the gas-phase silylation Hf(N(CH3)2)3Cp + Si2H6 → Hf(N(CH3)2)2(SiH3)Cp + SiH3N(CH3)2 was studied in transition-state theory with Eckart tunneling on PBE0-D3(BJ)//ωB97X-D3(BJ) (remark: not checked against measurements), where its log10 of the high-pressure-limit rate constant (cm³ molecule⁻¹ s⁻¹) at 100 °C equals -28.5, its log10 of the high-pressure-limit rate constant (cm³ molecule⁻¹ s⁻¹) at 200 °C equals -26.1, its log10 of the high-pressure-limit rate constant (cm³ molecule⁻¹ s⁻¹) at 300 °C equals -24.5 and its log10 of the high-pressure-limit rate constant (cm³ molecule⁻¹ s⁻¹) at 400 °C equals -23.3.
the gas-phase ligand exchange Hf(N(CH3)2)4 + Si2H6 → HfH(N(CH3)2)3 + CH3N(CH3)SiH2SiH3 was studied in transition-state theory with Eckart tunneling on r²SCAN-D4//ωB97X-D3(BJ) (remark: not checked against measurements), where its log10 of the high-pressure-limit rate constant (cm³ molecule⁻¹ s⁻¹) at 100 °C equals -19.2, its log10 of the high-pressure-limit rate constant (cm³ molecule⁻¹ s⁻¹) at 200 °C equals -18.5, its log10 of the high-pressure-limit rate constant (cm³ molecule⁻¹ s⁻¹) at 300 °C equals -18.0 and its log10 of the high-pressure-limit rate constant (cm³ molecule⁻¹ s⁻¹) at 400 °C equals -17.6.
Within transition-state theory with Eckart tunneling on CCSD(T)//ωB97X-D3(BJ), the gas-phase reaction RuCl4 + N2H4 → Ru(NH2NH)Cl3 + HCl (remark: the same calculation in ωB97M-V missed its lab check on rates; in ωB97M-V at 300 °C it's limited by collisions, so only an upper bound; a ground state's spin is unsure; needs a change of spin, so may be far slower; overstated, as the saddle lies below the reactants; its basis overbinds saddles with such heavy atoms, so the barrier is probably too low) is found to have a log10 of the high-pressure-limit rate constant (cm³ molecule⁻¹ s⁻¹) for the triplet pathway at 100 °C of -9.4, a log10 of the high-pressure-limit rate constant (cm³ molecule⁻¹ s⁻¹) for the triplet pathway at 200 °C of -9.3, a log10 of the high-pressure-limit rate constant (cm³ molecule⁻¹ s⁻¹) for the triplet pathway at 300 °C of -9.3 and a log10 of the high-pressure-limit rate constant (cm³ molecule⁻¹ s⁻¹) for the triplet pathway at 400 °C of -9.3.
the silyl-transfer reaction ScCl3 + Si2Cl6 → Sc(SiCl3)Cl2 + SiCl4 in the gas phase was studied in transition-state theory with Eckart tunneling on ωB97M-V//ωB97X-D3(BJ) (remark: not checked against measurements), where its log10 of the high-pressure-limit rate constant (cm³ molecule⁻¹ s⁻¹) at 100 °C equals -25.4, its log10 of the high-pressure-limit rate constant (cm³ molecule⁻¹ s⁻¹) at 200 °C equals -23.3, its log10 of the high-pressure-limit rate constant (cm³ molecule⁻¹ s⁻¹) at 300 °C equals -21.9 and its log10 of the high-pressure-limit rate constant (cm³ molecule⁻¹ s⁻¹) at 400 °C equals -20.9.
Within transition-state theory with Eckart tunneling on r²SCAN-D4//ωB97X-D3(BJ), the gas-phase reaction Ta(CH3O)(CH3)3Cl + CH3OH → Ta(CH3O)2(CH3)3 + HCl (remark: the same calculation in ωB97M-V missed its lab check on rates) is found to have a log10 of the high-pressure-limit rate constant (cm³ molecule⁻¹ s⁻¹) at 100 °C of -15.4, a log10 of the high-pressure-limit rate constant (cm³ molecule⁻¹ s⁻¹) at 200 °C of -15.2, a log10 of the high-pressure-limit rate constant (cm³ molecule⁻¹ s⁻¹) at 300 °C of -15.0 and a log10 of the high-pressure-limit rate constant (cm³ molecule⁻¹ s⁻¹) at 400 °C of -14.9.
the gas-phase ligand exchange InH2F + SiH4 → InH3 + SiH3F was studied in transition-state theory with Eckart tunneling on r²SCAN-D4//ωB97X-D3(BJ) (remark: not checked against measurements; overstated, as the saddle lies below the reactants), where its log10 of the high-pressure-limit rate constant (cm³ molecule⁻¹ s⁻¹) at 100 °C equals -12.9, its log10 of the high-pressure-limit rate constant (cm³ molecule⁻¹ s⁻¹) at 200 °C equals -12.8, its log10 of the high-pressure-limit rate constant (cm³ molecule⁻¹ s⁻¹) at 300 °C equals -12.7 and its log10 of the high-pressure-limit rate constant (cm³ molecule⁻¹ s⁻¹) at 400 °C equals -12.6.
ReCl5 + (CH3)3CNH2 → Re((CH3)3CNH)Cl4 + HCl (protonolysis, gas phase) was studied in transition-state theory with Eckart tunneling on ωB97M-V//ωB97X-D3(BJ) (ωB97X-V for some structures) (remark: this method missed its lab check on rates; strong spin-orbit coupling is left out), where its log10 of the high-pressure-limit rate constant (cm³ molecule⁻¹ s⁻¹) at 100 °C equals -15.8, its log10 of the high-pressure-limit rate constant (cm³ molecule⁻¹ s⁻¹) at 200 °C equals -15.6, its log10 of the high-pressure-limit rate constant (cm³ molecule⁻¹ s⁻¹) at 300 °C equals -15.5 and its log10 of the high-pressure-limit rate constant (cm³ molecule⁻¹ s⁻¹) at 400 °C equals -15.4.
Within transition-state theory with Eckart tunneling on PW6B95-D3(BJ)//ωB97X-D3(BJ), the gas-phase protolysis Hf(N(CH3)2)3Cp + N2H4 → Hf(N(CH3)2)3(NH2NH) + CpH (remark: the same calculation in ωB97M-V missed its lab check on rates) is found to have a log10 of the high-pressure-limit rate constant (cm³ molecule⁻¹ s⁻¹) at 100 °C of -26.9, a log10 of the high-pressure-limit rate constant (cm³ molecule⁻¹ s⁻¹) at 200 °C of -24.5, a log10 of the high-pressure-limit rate constant (cm³ molecule⁻¹ s⁻¹) at 300 °C of -22.8 and a log10 of the high-pressure-limit rate constant (cm³ molecule⁻¹ s⁻¹) at 400 °C of -21.6.
Within transition-state theory with Eckart tunneling on r²SCAN-D4//ωB97X-D3(BJ), the gas-phase protolysis Ti(CH3)2Cp2 + HI → Ti(CH3)Cp2I + CH4 (remark: the same calculation in ωB97M-V missed its lab check on rates) is found to have a log10 of the high-pressure-limit rate constant (cm³ molecule⁻¹ s⁻¹) at 100 °C of -13.7, a log10 of the high-pressure-limit rate constant (cm³ molecule⁻¹ s⁻¹) at 200 °C of -13.8, a log10 of the high-pressure-limit rate constant (cm³ molecule⁻¹ s⁻¹) at 300 °C of -13.9 and a log10 of the high-pressure-limit rate constant (cm³ molecule⁻¹ s⁻¹) at 400 °C of -14.0.
Within transition-state theory with Eckart tunneling on PW6B95-D3(BJ)//ωB97X-D3(BJ), the gas-phase protolysis Pt(acac)2 + (CH3)3CNH2 → Pt((CH3)3CNH)(acac) + Hacac (Hacac: acetylacetone (enol), acac: acetylacetonate) (remark: the same calculation in ωB97M-V missed its lab check on rates) is found to have a log10 of the high-pressure-limit rate constant (cm³ molecule⁻¹ s⁻¹) at 100 °C of -27.8, a log10 of the high-pressure-limit rate constant (cm³ molecule⁻¹ s⁻¹) at 200 °C of -24.9, a log10 of the high-pressure-limit rate constant (cm³ molecule⁻¹ s⁻¹) at 300 °C of -23.3 and a log10 of the high-pressure-limit rate constant (cm³ molecule⁻¹ s⁻¹) at 400 °C of -22.1.
the gas-phase protolysis InCp + N2H4 → In(NH2NH) + CpH was studied in transition-state theory with Eckart tunneling on PBE0-D3(BJ)//ωB97X-D3(BJ) (remark: the same calculation in ωB97M-V missed its lab check on rates), where its log10 of the high-pressure-limit rate constant (cm³ molecule⁻¹ s⁻¹) at 100 °C equals -26.8, its log10 of the high-pressure-limit rate constant (cm³ molecule⁻¹ s⁻¹) at 200 °C equals -24.0, its log10 of the high-pressure-limit rate constant (cm³ molecule⁻¹ s⁻¹) at 300 °C equals -22.1 and its log10 of the high-pressure-limit rate constant (cm³ molecule⁻¹ s⁻¹) at 400 °C equals -20.8.
the vapor-phase conversion of TaH2I3 and SiH4 into TaH3I2 and SiH3I by exchange of ligands was studied in transition-state theory with Eckart tunneling on CCSD(T)//ωB97X-D3(BJ) (remark: not checked against measurements; its basis overbinds saddles with such heavy atoms, so the barrier is probably too low), where its log10 of the high-pressure-limit rate constant (cm³ molecule⁻¹ s⁻¹) at 100 °C equals -25.6, its log10 of the high-pressure-limit rate constant (cm³ molecule⁻¹ s⁻¹) at 200 °C equals -23.1, its log10 of the high-pressure-limit rate constant (cm³ molecule⁻¹ s⁻¹) at 300 °C equals -21.4 and its log10 of the high-pressure-limit rate constant (cm³ molecule⁻¹ s⁻¹) at 400 °C equals -20.2.
Within transition-state theory with Eckart tunneling on ωB97M-V//ωB97X-D3(BJ), the gas-phase reaction B(CH3)(OCH3)2 + CH3OH → B(OCH3)3 + CH4 (remark: this method missed its lab check on rates) is found to have a log10 of the high-pressure-limit rate constant (cm³ molecule⁻¹ s⁻¹) at 100 °C of -33.6, a log10 of the high-pressure-limit rate constant (cm³ molecule⁻¹ s⁻¹) at 200 °C of -29.8, a log10 of the high-pressure-limit rate constant (cm³ molecule⁻¹ s⁻¹) at 300 °C of -27.2 and a log10 of the high-pressure-limit rate constant (cm³ molecule⁻¹ s⁻¹) at 400 °C of -25.3.
Within transition-state theory with Eckart tunneling on PW6B95-D3(BJ)//ωB97X-D3(BJ), the formation of CoH(tmeda)Cl and SiCl(CH3)3 from Co(tmeda)Cl2 and SiH(CH3)3 by gas-phase ligand exchange (tmeda: tetramethylethylenediamine) (remark: not checked against measurements) is found to have a log10 of the high-pressure-limit rate constant (cm³ molecule⁻¹ s⁻¹) at 100 °C of -29.2, a log10 of the high-pressure-limit rate constant (cm³ molecule⁻¹ s⁻¹) at 200 °C of -26.4, a log10 of the high-pressure-limit rate constant (cm³ molecule⁻¹ s⁻¹) at 300 °C of -24.6 and a log10 of the high-pressure-limit rate constant (cm³ molecule⁻¹ s⁻¹) at 400 °C of -23.2.
the gas-phase protolysis TiBr2Cl2 + HCl → TiBrCl3 + HBr was studied in transition-state theory with Eckart tunneling on CCSD(T)//ωB97X-D3(BJ) (remark: the same calculation in ωB97M-V missed its lab check on rates; its basis overbinds saddles with such heavy atoms, so the barrier is probably too low), where its log10 of the high-pressure-limit rate constant (cm³ molecule⁻¹ s⁻¹) at 100 °C equals -22.0, its log10 of the high-pressure-limit rate constant (cm³ molecule⁻¹ s⁻¹) at 200 °C equals -20.0, its log10 of the high-pressure-limit rate constant (cm³ molecule⁻¹ s⁻¹) at 300 °C equals -18.7 and its log10 of the high-pressure-limit rate constant (cm³ molecule⁻¹ s⁻¹) at 400 °C equals -17.8.
Within transition-state theory with Eckart tunneling on r²SCAN-D4//ωB97X-D3(BJ), the gas-phase reaction Rh(Me-amd)(CO)2 + Cl → Rh(CH3NC(CH2)NCH3)(CO)2 + HCl (Me-amd: N,N'-dimethylacetamidinate) (remark: not checked against measurements; overstated, as the saddle lies below the reactants; the pair may be trapped as a complex) is found to have a log10 of the high-pressure-limit rate constant (cm³ molecule⁻¹ s⁻¹) at 100 °C of -9.4, a log10 of the high-pressure-limit rate constant (cm³ molecule⁻¹ s⁻¹) at 200 °C of -9.4, a log10 of the high-pressure-limit rate constant (cm³ molecule⁻¹ s⁻¹) at 300 °C of -9.3 and a log10 of the high-pressure-limit rate constant (cm³ molecule⁻¹ s⁻¹) at 400 °C of -9.3.
Within transition-state theory with Eckart tunneling on PW6B95-D3(BJ)//ωB97X-D3(BJ), the gas-phase ligand exchange Cu(dmap)2 + SiH2I2 → Cu(dmap)I + SiH2IOCH(CH2N(CH3)2)(CH3) (dmap: 1-dimethylamino-2-propoxide) (remark: not checked against measurements; part of the path wasn't followed, so the barrier may be higher; overstated, as the saddle lies below the reactants) is found to have a log10 of the high-pressure-limit rate constant (cm³ molecule⁻¹ s⁻¹) at 100 °C of -9.7, a log10 of the high-pressure-limit rate constant (cm³ molecule⁻¹ s⁻¹) at 200 °C of -10.1, a log10 of the high-pressure-limit rate constant (cm³ molecule⁻¹ s⁻¹) at 300 °C of -11.1 and a log10 of the high-pressure-limit rate constant (cm³ molecule⁻¹ s⁻¹) at 400 °C of -11.9.
Within transition-state theory with Eckart tunneling on r²SCAN-D4//ωB97X-D3(BJ), the gas-phase reaction of SiH2(CH3)(N(CH3)2) and AlH3 yielding SiH3N(CH3)2 and AlH2(CH3) (remark: not checked against measurements) is found to have a log10 of the high-pressure-limit rate constant (cm³ molecule⁻¹ s⁻¹) at 100 °C of -20.2, a log10 of the high-pressure-limit rate constant (cm³ molecule⁻¹ s⁻¹) at 200 °C of -19.0, a log10 of the high-pressure-limit rate constant (cm³ molecule⁻¹ s⁻¹) at 300 °C of -18.1 and a log10 of the high-pressure-limit rate constant (cm³ molecule⁻¹ s⁻¹) at 400 °C of -17.5.
Within transition-state theory with Eckart tunneling on PBE0-D3(BJ)//ωB97X-D3(BJ), the gas-phase reaction Hf(CH3O)(MeCp)2(CH3) + HOSiH2OSiH2OH → Hf(OSiH2OSiH2OH)(CH3O)(MeCp)(CH3) + MeCpH (path: direct proton transfer from the second OH; second reactant: a molecular model of a pair of neighbouring silanols; surface modeled: silica; MeCpH: 1-methylcyclopentadiene) (remark: not checked against measurements; part of the path wasn't followed, so the barrier may be higher) is found to have a log10 of the high-pressure-limit rate constant (cm³ molecule⁻¹ s⁻¹) at 100 °C of -19.7, a log10 of the high-pressure-limit rate constant (cm³ molecule⁻¹ s⁻¹) at 200 °C of -19.3, a log10 of the high-pressure-limit rate constant (cm³ molecule⁻¹ s⁻¹) at 300 °C of -19.0 and a log10 of the high-pressure-limit rate constant (cm³ molecule⁻¹ s⁻¹) at 400 °C of -18.7.
Within transition-state theory with Eckart tunneling on r²SCAN-D4//ωB97X-D3(BJ), the gas-phase protolysis Ti(CH3CH(CH3)O)4 + CH3OH → Ti(CH3CH(CH3)O)3(CH3O) + CH3CH(CH3)OH (remark: the same calculation in ωB97M-V missed its lab check on rates) is found to have a log10 of the high-pressure-limit rate constant (cm³ molecule⁻¹ s⁻¹) at 100 °C of -14.8, a log10 of the high-pressure-limit rate constant (cm³ molecule⁻¹ s⁻¹) at 200 °C of -14.9, a log10 of the high-pressure-limit rate constant (cm³ molecule⁻¹ s⁻¹) at 300 °C of -14.9 and a log10 of the high-pressure-limit rate constant (cm³ molecule⁻¹ s⁻¹) at 400 °C of -14.9.
Within transition-state theory with Eckart tunneling on PBE0-D3(BJ)//ωB97X-D3(BJ), the vapor-phase conversion of GeH4 and BCl3 into GeH3Cl and BHCl2 by exchange of ligands (remark: not checked against measurements) is found to have a log10 of the high-pressure-limit rate constant (cm³ molecule⁻¹ s⁻¹) at 100 °C of -26.3, a log10 of the high-pressure-limit rate constant (cm³ molecule⁻¹ s⁻¹) at 200 °C of -23.4, a log10 of the high-pressure-limit rate constant (cm³ molecule⁻¹ s⁻¹) at 300 °C of -21.5 and a log10 of the high-pressure-limit rate constant (cm³ molecule⁻¹ s⁻¹) at 400 °C of -20.1.
the vapor-phase addition reaction between Nb((CH3)3CN)(N(CH3)2)3 and CH3OH that yields Nb((CH3)3CNH)(N(CH3)2)3(CH3O) was studied in transition-state theory with Eckart tunneling on ωB97M-V//ωB97X-D3(BJ) (remark: not checked against measurements; may be far slower at low pressure), where its log10 of the high-pressure-limit rate constant (cm³ molecule⁻¹ s⁻¹) at 100 °C equals -17.3, its log10 of the high-pressure-limit rate constant (cm³ molecule⁻¹ s⁻¹) at 200 °C equals -16.8, its log10 of the high-pressure-limit rate constant (cm³ molecule⁻¹ s⁻¹) at 300 °C equals -16.4 and its log10 of the high-pressure-limit rate constant (cm³ molecule⁻¹ s⁻¹) at 400 °C equals -16.1.
the insertion channel of the gas-phase SiF2 + Ti(CH3)Cl3 reaction leading to Ti(SiF2CH3)Cl3 was studied in transition-state theory with Eckart tunneling on PW6B95-D3(BJ)//ωB97X-D3(BJ) (remark: the same calculation in ωB97M-V missed its lab check on rates; may be far slower at low pressure), where its log10 of the high-pressure-limit rate constant (cm³ molecule⁻¹ s⁻¹) at 100 °C equals -14.9, its log10 of the high-pressure-limit rate constant (cm³ molecule⁻¹ s⁻¹) at 200 °C equals -14.8, its log10 of the high-pressure-limit rate constant (cm³ molecule⁻¹ s⁻¹) at 300 °C equals -14.7 and its log10 of the high-pressure-limit rate constant (cm³ molecule⁻¹ s⁻¹) at 400 °C equals -14.6.
Within transition-state theory with Eckart tunneling on r²SCAN-D4//ωB97X-D3(BJ), the gas-phase reaction TiI4 + CH3CH2OH → Ti(CH3CH2O)I3 + HI (remark: the same calculation in ωB97M-V missed its lab check on rates) is found to have a log10 of the high-pressure-limit rate constant (cm³ molecule⁻¹ s⁻¹) at 100 °C of -15.5, a log10 of the high-pressure-limit rate constant (cm³ molecule⁻¹ s⁻¹) at 200 °C of -15.2, a log10 of the high-pressure-limit rate constant (cm³ molecule⁻¹ s⁻¹) at 300 °C of -15.0 and a log10 of the high-pressure-limit rate constant (cm³ molecule⁻¹ s⁻¹) at 400 °C of -14.9.
the gas-phase protolysis SiH2ClNH2 + NH3 → SiH2(NH2)2 + HCl was studied in transition-state theory with Eckart tunneling on PW6B95-D3(BJ)//ωB97X-D3(BJ) (remark: the same calculation in ωB97M-V missed its lab check on rates), where its log10 of the high-pressure-limit rate constant (cm³ molecule⁻¹ s⁻¹) at 100 °C equals -19.4, its log10 of the high-pressure-limit rate constant (cm³ molecule⁻¹ s⁻¹) at 200 °C equals -18.1, its log10 of the high-pressure-limit rate constant (cm³ molecule⁻¹ s⁻¹) at 300 °C equals -17.3 and its log10 of the high-pressure-limit rate constant (cm³ molecule⁻¹ s⁻¹) at 400 °C equals -16.7.
gas-phase abstraction from SiCl(CH3)3 by atomic chlorine to form SiCl(CH2)(CH3)2 and HCl was studied in transition-state theory with Eckart tunneling on PBE0-D3(BJ)//ωB97X-D3(BJ), where its log10 of the high-pressure-limit rate constant (cm³ molecule⁻¹ s⁻¹) at 100 °C equals -9.4, its log10 of the high-pressure-limit rate constant (cm³ molecule⁻¹ s⁻¹) at 200 °C equals -9.5, its log10 of the high-pressure-limit rate constant (cm³ molecule⁻¹ s⁻¹) at 300 °C equals -9.6 and its log10 of the high-pressure-limit rate constant (cm³ molecule⁻¹ s⁻¹) at 400 °C equals -9.8.
the gas-phase reaction SiCl(CH3)2(NH2) + NH3 → SiCl(CH3)(NH2)2 + CH4 was studied in transition-state theory with Eckart tunneling on ωB97M-V//ωB97X-D3(BJ) (remark: this method missed its lab check on rates), where its log10 of the high-pressure-limit rate constant (cm³ molecule⁻¹ s⁻¹) at 100 °C equals -37.6, its log10 of the high-pressure-limit rate constant (cm³ molecule⁻¹ s⁻¹) at 200 °C equals -32.8, its log10 of the high-pressure-limit rate constant (cm³ molecule⁻¹ s⁻¹) at 300 °C equals -29.5 and its log10 of the high-pressure-limit rate constant (cm³ molecule⁻¹ s⁻¹) at 400 °C equals -27.2.
the gas-phase ligand exchange Ti(CH3)2Cp2 + Si2H6 → TiH(CH3)Cp2 + CH3SiH2SiH3 was studied in transition-state theory with Eckart tunneling on PBE0-D3(BJ)//ωB97X-D3(BJ) (remark: not checked against measurements), where its log10 of the high-pressure-limit rate constant (cm³ molecule⁻¹ s⁻¹) at 100 °C equals -31.0, its log10 of the high-pressure-limit rate constant (cm³ molecule⁻¹ s⁻¹) at 200 °C equals -27.8, its log10 of the high-pressure-limit rate constant (cm³ molecule⁻¹ s⁻¹) at 300 °C equals -25.7 and its log10 of the high-pressure-limit rate constant (cm³ molecule⁻¹ s⁻¹) at 400 °C equals -24.1.
Within transition-state theory with Eckart tunneling on CCSD(T)//ωB97X-D3(BJ), the gas-phase reaction GeCl(NH2)3 + NH3 → Ge(NH2)4 + HCl (remark: the same calculation in ωB97M-V missed its lab check on rates; its basis overbinds saddles with such heavy atoms, so the barrier is probably too low) is found to have a log10 of the high-pressure-limit rate constant (cm³ molecule⁻¹ s⁻¹) at 100 °C of -18.7, a log10 of the high-pressure-limit rate constant (cm³ molecule⁻¹ s⁻¹) at 200 °C of -17.5, a log10 of the high-pressure-limit rate constant (cm³ molecule⁻¹ s⁻¹) at 300 °C of -16.8 and a log10 of the high-pressure-limit rate constant (cm³ molecule⁻¹ s⁻¹) at 400 °C of -16.4.
Within transition-state theory with Eckart tunneling on PBE0-D3(BJ)//ωB97X-D3(BJ), the gas-phase protolysis PtH2(MeCp)(CH3) + H2 → PtH3(MeCp) + CH4 (remark: the same calculation in ωB97M-V missed its lab check on rates; part of the path wasn't followed, so the barrier may be higher) is found to have a log10 of the high-pressure-limit rate constant (cm³ molecule⁻¹ s⁻¹) at 100 °C of -35.6, a log10 of the high-pressure-limit rate constant (cm³ molecule⁻¹ s⁻¹) at 200 °C of -30.5, a log10 of the high-pressure-limit rate constant (cm³ molecule⁻¹ s⁻¹) at 300 °C of -27.2 and a log10 of the high-pressure-limit rate constant (cm³ molecule⁻¹ s⁻¹) at 400 °C of -24.9.
the gas-phase protolysis Ti(OH)3Cl + H2O → Ti(OH)4 + HCl was studied in transition-state theory with Eckart tunneling on PBE0-D3(BJ)//ωB97X-D3(BJ) (remark: the same calculation in ωB97M-V missed its lab check on rates), where its log10 of the high-pressure-limit rate constant (cm³ molecule⁻¹ s⁻¹) at 100 °C equals -16.4, its log10 of the high-pressure-limit rate constant (cm³ molecule⁻¹ s⁻¹) at 200 °C equals -15.8, its log10 of the high-pressure-limit rate constant (cm³ molecule⁻¹ s⁻¹) at 300 °C equals -15.4 and its log10 of the high-pressure-limit rate constant (cm³ molecule⁻¹ s⁻¹) at 400 °C equals -15.1.
the gas-phase reaction B(CH3)2(NH2) + NH3 → B(CH3)(NH2)2 + CH4 was studied in transition-state theory with Eckart tunneling on r²SCAN-D4//ωB97X-D3(BJ) (remark: the same calculation in ωB97M-V missed its lab check on rates), where its log10 of the high-pressure-limit rate constant (cm³ molecule⁻¹ s⁻¹) at 100 °C equals -34.6, its log10 of the high-pressure-limit rate constant (cm³ molecule⁻¹ s⁻¹) at 200 °C equals -30.3, its log10 of the high-pressure-limit rate constant (cm³ molecule⁻¹ s⁻¹) at 300 °C equals -27.3 and its log10 of the high-pressure-limit rate constant (cm³ molecule⁻¹ s⁻¹) at 400 °C equals -25.1.